U3Fe2C5 [I4/mmm] / DFT-r2SCAN / elastic tensor component C11: 232 GPa / elastic tensor component C12: 199 GPa / elastic tensor component C13: 86.1 GPa / elastic tensor component C33: 370 GPa / elastic tensor component C44: 82.6 GPa / elastic tensor component C66: 118 GPa
La4GaSe3 [Pm-3m] / r2SCAN+rVV10 / elastic tensor component C11: 167 GPa / elastic tensor component C12: 19.2 GPa / elastic tensor component C44: 25.0 GPa
Y6Sn2SbTe3 [C2/m] / r2SCAN+rVV10 / elastic tensor component C46: -8.8 GPa
C3H9Cl3GaOP [Cc] / r2SCAN+rVV10 / elastic tensor component C11: 19.7 GPa / elastic tensor component C12: 4.0 GPa / elastic tensor component C13: 10.8 GPa / elastic tensor component C22: 16.5 GPa / elastic tensor component C23: 6.5 GPa / elastic tensor component C33: 14.6 GPa